Computed values

formula, case, method, remark, result
aqueous oxidation of the Si-Si bond of Si(OH)3-SiH2CH3 (a cluster model of carbon-doped silicon) by peracetic acid, "extra explicit H2O: 3, etchant: 1 mol/L, reaction type: multistep oxidation", LC-ωPBE-D3(BJ)/SMD//B3LYP-D4, this method missed its lab check; the change with temperature is unreliable, log10 of the pseudo-first-order Eyring rate constant per bond in s⁻¹ at 80 °C and 1 mol/L etchant -2.2
Ga–As bond oxidation in Ga(OH)2(H2O)-AsH2 (GaAs cluster model) by aqueous H2O2, "extra explicit H2O: 3, etchant: 1 mol/L, reaction type: multistep oxidation", ωB97M-V/SMD//B3LYP-D4, "this method missed its lab check; the change with temperature is unreliable; B3LYP-D4 and ωB97M-V disagree, so the saddle may be misplaced; probably too high, as this functional overestimates saddles with a long O-O bond; the metal has fewer neighbors than in many solids, so may react far more easily than its film; the metal may hold too few waters; ωB97M-V's barriers on metals are below measured ones", log10 of the pseudo-first-order Eyring rate constant per bond in s⁻¹ at 80 °C and 1 mol/L etchant -6.5
"reaction Si(OH)3-OSn(OH)3 + H3PO4 (aqueous Si–O cleavage, Sn silicate cluster model)", "associative attack at 1 molar etchant, with 3 more water molecules included explicitly", PBE0-D3(BJ)/SMD//B3LYP-D4, "this method missed its lab check; the metal has fewer neighbors than in many solids, so may react far more easily than its film; the metal may hold too few waters; forms with a further bridge, which can be much lower, were left out", log10 of the pseudo-first-order Eyring rate constant per bond in s⁻¹ at 25 °C and 1 mol/L etchant 2.6
"aqueous Si-Si bond cleavage of SiHF-Si by HF2⁻ plus NH4⁺, ten-atom silicon cage capped with H, edge site, as on the (100) face (cluster model)", "explicit solvation by 3 extra waters, 1 molar etchant in preassociated form, associative channel", PBE0-D3(BJ)/SMD//B3LYP-D4, this method missed its lab check; the change with temperature is unreliable, common logarithm of the transition-state theory (TST) rate per bond per second with 1 molar pre-associated etchant at 80 °C 1.4
the aqueous cleavage of the Si-O bond of Si(OH)2F-OSi(OH)3 (a cluster model of SiO2) by water (helped by HF), "3 further explicit waters, etchant at 1 mol/L, associative path", PBE0-D3(BJ)/SMD//B3LYP-D4, this method missed its lab check; the change with temperature is unreliable, log10 of the pseudo-first-order Eyring rate constant per bond in s⁻¹ at 80 °C and 1 mol/L etchant 2.3
"aqueous Si(CH3)(OH)2-NHSiH3 + H3PO4 + H3O⁺ reaction (Si–N cleavage, SiCN cluster model)", "explicit solvation by 3 extra waters, 1 molar etchant in preassociated form, associative channel", ωB97M-V/C-PCM//B3LYP-D4, this method missed its lab check; the change with temperature is unreliable; ωB97M-V's Si-N barriers are far below those from measured etch rates, common logarithm of the transition-state theory (TST) rate per bond per second with 1 molar pre-associated etchant at 80 °C 3.8; common logarithm of the transition-state theory (TST) rate per bond per second with 1 molar pre-associated etchant at 160 °C 3.3
the aqueous cleavage of the Ge-O bond of Ge(GeH3)(OH)2-OGeH3 (a cluster model of germanium's native oxide) by HF with H3O⁺, "3 further explicit waters, etchant at 1 mol/L, its parts already together, associative path", r²SCAN-D4/SMD//B3LYP-D4, this method missed its lab check; the change with temperature is unreliable, common logarithm of the transition-state theory (TST) rate per bond per second with 1 molar pre-associated etchant at 80 °C 7.2
wet-etch step in which aqueous OH⁻ breaks the Si-Ge bond of the SiGe cluster model Si(OH)3-Ge(GeH3)3, "associative attack at 1 molar etchant, with 3 more water molecules included explicitly", ωB97M-V/C-PCM//B3LYP-D4, this method missed its lab check; the change with temperature is unreliable; ωB97M-V's barriers for Ge and SiGe are far above those from measured etch rates, log10 of the pseudo-first-order Eyring rate constant per bond in s⁻¹ at 80 °C and 1 mol/L etchant 5.5